Ta5Nb2Co6 (R-3m), (10-11) surface, 8.4 Å film | r²SCAN+rVV10 | work function Φ: 4.35 eV
Hf3Zr2CN4 (No. 139), (110) surface plane, d_slab = 9.1 Å | HSE12s | work function Φ: 2.01 eV
LaYIrGa (Amm2), (010) surface, 6.2 Å film | BLYP | work function Φ: 2.23 eV
TiTaW (No. 156), (11-20) surface plane, d_slab = 9.0 Å | r2SCAN | work function Φ: 4.73 eV
TaMo2CN2 (No. 187), (11-20) surface plane, d_slab = 8.7 Å | HISS | work function Φ: 4.63 eV
Fe4Pt2Pd3 (No. 12), (100) surface plane, d_slab = 16.0 Å | r2SCAN | work function Φ: 4.42 eV
Zr4Zn2S (No. 12), (010) surface plane, d_slab = 9.4 Å | PBEsol | work function Φ: 3.51 eV
Rh5NiAl4 (No. 123), (110) surface plane, d_slab = 8.4 Å | r²SCAN+rVV10 | work function Φ: 4.87 eV